O_Al in RuAl(110) (Al/Ru-terminated, site depth 2.1 Å), O relaxes off the site | r2SCAN+rVV10 on rescaled rev-vdW-DF2 geometries (remark: the same calculation in rev-vdW-DF2 missed its lab check on pure metals; the slab may have a lower magnetic state) | substitution energy ΔE_sub (O reservoir: H2O gas minus H2, Al reservoir: solid Al) 4.60 eV | segregation energy E_seg with respect to the same type of site at a depth of 4.2 Å (negative if this site is favoured) -0.13 eV
Si(110), with one H on each top Si atom, reaction Si-H* + SiH3Me → Si-SiH2Me* + H2 (SiH3Me = methylsilane), 1.25 nm² cell, gas at 10 Pa | transition-state theory on optB88-vdW//r2SCAN+rVV10 (remark: not checked against measurements) | log10 k_des (k_des in s⁻¹) for the gaseous product at 250 °C 11.3
amorphous SiO2 with 4.1 OH per nm², carrying the product of O-H* + Mo(cht)(CO)3 → O-Mo(CO)3(cht·H)*, H2 adsorbed, 1.45 nm² cell, gas at 10 Pa | transition-state theory on r2SCAN+rVV10 (remark: not checked against measurements; one patch of a glass that a learned potential made; the slab has a lower form) | log10(θ) at adsorption-desorption equilibrium for the intact molecule, 250 °C, reactions ignored -7.6
monoclinic HfO2, substitutional fluorine on the oxygen site adjacent to substitutional aluminum on the hafnium site (F_{O}–Al_{Hf}), charge 0, on the O site with 3 Hf at 2.04 to 2.14 Å, atom: F with 2 Hf at 2.16 to 2.24 Å, 1 Al at 2.36 Å and 5 O at 2.57 to 2.79 Å, part of the defect | HSE06 ΔSCF on r2SCAN geometries (remark: such values missed their lab check, which had only other elements) | F 1s BE shift referenced to the fluorine-on-oxygen defect with charge +1 -1.09 eV
Si-decorated Σ5 (210)[001] symmetric tilt GB in face-centred cubic Cu, substituting for Cu, 7.0 solute atoms per nm² | r2SCAN + Landauer transport (remark: this method missed its lab check on pure metals' clean boundaries; the solute changed the boundary's structure; may not be converged) | added area-specific resistance vs. the undoped boundary 0.248 fΩ m² | area-normalized resistance 0.389 fΩ m² | electron reflection coefficient R (mean) 31.0 % | specific Landauer conductance (per unit area) 0.7976 ×10¹⁵ S/m²
amorphous InGaZnO4 of low density (5.53 g/cm³), O atom (neighbours Zn at 1.87 Å (which has 4 O), Zn at 1.99 Å (5 O), In at 2.02 Å (5 O); 3.66 Å from the defect) at an O vacancy holding one H (charge -1; as H on metal; the missing O was bonded to 1 Ga and 2 Zn; nearest metals Zn at 1.8 Å, Zn at 2.5 Å, Ga at 2.7 Å, Zn at 3.4 Å and Ga at 3.8 Å) | LAK on r2SCAN geometries (remark: such values missed their lab check; a learned potential made the glass; metals trap two of the electrons, and in HSE06 such forms are almost never as stable as charge +1; the sign means little, as η is near 1) | ¹⁷O quadrupole coupling C_Q (eQV_zz/h) -3.12 MHz | quadrupolar asymmetry parameter ηQ 0.91
amorphous In-Ga-Zn oxide (In:Ga:Zn = 2:3:1), In atom (bonded to 5 O at 2.13 to 2.18 Å), defect-free, quenched sample 1 | DFT (r2SCAN) (remark: such values missed their lab check, which had only other elements; a learned potential made the glass) | ¹¹⁵In nuclear quadrupole coupling constant (C_Q) -152 MHz | quadrupolar asymmetry parameter ηQ 0.64
reaction Ru(C2H5)Cp(CO)2* + H* → Ru(C2H5)(CO)2* + CpH* on Ru(0001) precovered with 7.5 H per nm², 1.59 nm² cell | harmonic transition-state theory on RPBE//rev-vdW-DF2 (remark: a lower path, on which other bonds change too, may exist; DFT didn't follow the whole path; may be too fast, as any rise to the separated fragments isn't counted) | log10 of the site-normalized forward rate constant in s⁻¹ at unit coverages, 200 °C -3.6 | log10 of the site-normalized forward rate constant in s⁻¹ at unit coverages, 300 °C -0.6 | log10 of the site-normalized forward rate constant in s⁻¹ at unit coverages, 400 °C 1.6
La-doped m-ZrO2 (P21/c, 12.5% cation substitution, charge-compensating vacancies at 3.12% of O sites, dopants sequentially filling neighboring cation planes normal to the polar-phase b axis), stress-free, Zr28La4O62 cell | r2SCAN+rVV10 (remark: not checked against measurements) | ε∞ (mean) 4.81
dissociative electron attachment to gas-phase TaH2Cl2 yielding Cl⁻ and TaH2Cl | PBE0-D3(BJ)//ωB97X-D3(BJ) (remark: not checked against measurements) | thermochemical threshold Eth(0 K) 1.47 eV
PtSi (space group Pnma), off-center B on Pt's site | RPBE (remark: not checked against measurements; the crystal distorts easily, so it may depend on the cell; a host atom left its site as it relaxed) | formation energy relative to the most stable B site in the extreme Pt-rich limit, where a native defect has zero formation energy 0.57 eV | formation energy relative to the most stable B site in the extreme Si-rich limit, where a native defect has zero formation energy 0.00 eV | E_f − E_f,min for B sites at mid-range chemical potentials 0.00 eV
β-Si3N4(0001) with 6.0 NH2 and 6.0 NH per nm², band of the symmetric N-H stretch of weakly hydrogen-bonded NH2 bonded to Si (one mode per cell) at the reacting site after the step N-H* + SiMe2(NMe2)2 → N-SiMe2(NMe2)* + HNMe2, 1.5 nm² cell | r2SCAN+rVV10 (remark: such values missed their lab check in r2SCAN+rVV10; the product may have lower forms) | band position (harmonic approximation) 3463 cm^-1 | harmonic frequency of the deuterated isotopologue (D replacing H) 2507 cm^-1
gaseous HNMe2, name: dimethylamine | binary-encounter-Bethe (BEB) theory on Hartree-Fock orbitals with an ωB97M-V threshold (remark: not checked against measurements) | electron-impact ionization rate constant (Maxwellian EEDF, Te = 2 eV) 2.3e-16 m³/s | electron-impact ionization rate constant (Maxwellian EEDF, Te = 3 eV) 1.6e-15 m³/s | electron-impact ionization rate constant (Maxwellian EEDF, Te = 5 eV) 1e-14 m³/s | electron-impact ionization rate constant (Maxwellian EEDF, Te = 10 eV) 5.4e-14 m³/s
bixbyite In2O3, indium vacancy adjacent to substitutional zinc on the indium site (V_{In}–Zn_{In}), charge -1, spin 1/2, on the In site with 6 O at a mean 2.18 Å and the In site with 6 O at a mean 2.19 Å, about C1 symmetry, nucleus: O with 1 O at 1.31 Å and 1 In at 2.47 Å, with the most spin | hybrid DFT (HSE06) | ¹⁷O A-tensor eigenvalue of smallest magnitude 41.9 MHz | ¹⁷O HFC principal value Aii (second largest in magnitude) 46.7 MHz | principal component of A(¹⁷O) with the largest absolute value -240 MHz | A_iso^core(¹⁷O) 79.4 MHz
Ir (space group Fm-3m), in shear on (001) along [110], other stresses relaxed | RPBE | true shear stress τ at γ = 1.4% 3.44 GPa | true shear stress τ at γ = 3.5% 8.49 GPa | true shear stress τ at γ = 7% 16.3 GPa
the gas-phase reaction SiEt(OMe)3 → SiH(OMe)3 + C2H4 | transition-state theory on CCSD(T)//PBE0-D3(BJ) (remark: not checked against measurements) | base-10 logarithm of the high-pressure limiting rate constant (in s⁻¹) at 200 °C -26.9 | base-10 logarithm of the high-pressure limiting rate constant (in s⁻¹) at 300 °C -20.0 | base-10 logarithm of the high-pressure limiting rate constant (in s⁻¹) at 400 °C -15.1